| formula | system | theory | remark | result |
|---|---|---|---|---|
| single Mo adatom on free-standing pristine monolayer 1H-MoS2 under 6% biaxial tensile strain | where it lands | r2SCAN+rVV10 | - | QB(Mo) 0.95 e; shortest Mo-S distance 2.42 Å; nearest-neighbour Mo-Mo distance 2.81 Å |
| Mo(110) surface with a 1/2 ML (2×1) oxygen overlayer in threefold sites | surface Mo atom (bonded to O and 10 Mo, and to Cl of the adsorbate; 1.1 Å below the adsorbate-free surface's top heavy atom; one of 2 alike) beside intact adsorbed HfCl4, coverage 0.89 per nm² | r2SCAN on r2SCAN+rVV10 geometries | at best metastable, as a reacted form is lower | Bader atomic charge q(Mo) in the electronic ground state 0.39 e; QTAIM charge of Mo in the presence of the core hole, including the hole's charge -0.04 e; full span of initial-state Mo 3d5/2 XPS shifts within the set of like atoms (highest − lowest) 0.13 eV |